Crystal  Symmetry  Theory  Remark  Excess enthalpy over a mechanical mixture of Pm-3m VRu and Pm-3m VCo [meV per atom]
Co3RuV4  #229  r2SCAN  doubtful: the cells may be in different spin or electronic states, so their differences needn't come from the stated change  -3.272
CoRu3V4  #229  r2SCAN+rVV10  doubtful: the cells may be in different spin or electronic states, so their differences needn't come from the stated change  -23.62
CoRuV2  #123  RPA@PBEsol  doubtful: it includes the strain energy of another functional's geometry  -8.768